wolframite-type gallium tantalate, Pd_Ta, 1 of 4 replaced by HSE (remark: doubtful: it includes the strain energy of another functional's geometry) → substitution energy 11.44 eV
TiCuGe [I4/mmm], Bi_Ge, 1 of 18 replaced by HSE → substitution energy 1.75 eV
Hg7Se3Te4 [Cm], Ag substituting for Hg (site 6 of 7), 1 in 21 by r2SCAN+SOC (remark: doubtful: it includes the strain energy of another functional's geometry) → substitution energy 0.50 eV
h-tungsten trioxide [P6/mmm], Ag_W, 1 of 6 replaced by r2SCAN+rVV10 → substitution energy 13.57 eV
SnGe2Si3N8 [Imm2], O_N (next to 2 Ge and 2 Si), 1 of 16 replaced by LDA (remark: doubtful: it includes the strain energy of another functional's geometry) → substitution energy -0.83 eV
Ca2GeS4 [P2_1], N_S (site 3 of 4), 1 of 16 replaced by r2SCAN+D3(BJ) → substitution energy 3.24 eV
Sn2Ni4CaSr [P-6m2], Ga_Sn, 1 of 8 replaced by BEEF-vdW (remark: doubtful: it includes the strain energy of another functional's geometry) → substitution energy 0.00 eV
zinc metasilicate [R3m], Ga_Zn, 1 of 7 replaced by MACE-MPA-0 (machine-learned potential) → substitution energy -0.35 eV